Calculated properties

BeBC [P-3m1]
functional: PBE
net magnetization: 0.00 μ_B/atom

YPaPt2 [Amm2]
functional: r2SCAN
net magnetization: 0.00 μ_B/atom